| formula | theory | remark | result |
|---|---|---|---|
| decomposition of adsorbed CH₂OH to adsorbed CH₂ and adsorbed OH on the Mo(110) surface | RPBE//rev-vdW-DF2 | - | forward activation barrier from the adsorbed reactant 0.31 eV |
| decomposition of adsorbed CH₃N(C)CH₂ to adsorbed CH₃NC and adsorbed CH₂ on the Ir(111) surface | r2SCAN+rVV10//rev-vdW-DF2 | the same calculation in rev-vdW-DF2 missed its lab check; the barrier may be too low, as DFT didn't follow the whole path | forward activation barrier from the adsorbed reactant 0.89 eV |
| reaction Ta(N(CH3)2)2(NH)* → Ta(N(CH3)2)(NH)* + N(CH3)2* on N-terminated ε-TaN(10-11) | RPBE//rev-vdW-DF2 | - | forward activation barrier from the adsorbed reactant 1.11 eV |
| the reaction Ti(CH3CH(CH3)O)2(NH2)* → Ti(CH3CH(CH3)O)2* + NH2* on N/Ti-terminated TiN(100) | RPBE//rev-vdW-DF2 | - | forward activation barrier from the adsorbed reactant 1.28 eV |
| Ru(C₂H₅)Cl₃* dissociation to RuCl₃* + C₂H₅* on RuAl(100)-Al | optB88-vdW//rev-vdW-DF2 | the same calculation in rev-vdW-DF2 missed its lab check | forward activation barrier from the adsorbed reactant 1.35 eV |
| the reaction NbH2Cp2* → NbH2(Cp)* + (Cp)* on Si-terminated NbSi2(10-12) | rev-vdW-DF2 | this method missed its lab check; a much lower path may exist; the saddle is mainly another motion than the bond's breaking | forward activation barrier from the adsorbed reactant 1.91 eV |
| CH₃C(CH₂)N(a) → CH₃C(CH)N(a) + H(a) on the Co(0001) facet | RPBE//rev-vdW-DF2 | - | forward activation barrier from the adsorbed reactant 0.58 eV |
| CH₃N(CH₃)CH₂C(CH₃)O(a) → CH₃N(CH₃)CH₂C(CH₂)O(a) + H(a) on the Cu(111) facet | rev-vdW-DF2 | this method missed its lab check | forward activation barrier from the adsorbed reactant 0.92 eV; TS energy vs. gas-phase reactant 0.06 eV |